Simulation summary

DFT (PBEsol) gives a (100) thin film of AgIn (approximately 7 Å thick, indexed in the ordered unit cell, with Al on the outermost In sites) a work function of 4.50 eV.